ScIBr in P21/m by r²SCAN+rVV10 => conduction-band effective mass 2.40 m₀
SbO(PO4) in C2/c by r2SCAN meta-GGA => conduction-band effective mass 0.65 m₀
Br4 Tl1 U1 in C2/c by r²SCAN+U => conduction-band effective mass 0.24 m₀
Fr4TlF5 in I4 by r2SCAN meta-GGA => conduction-band effective mass 1.40 m₀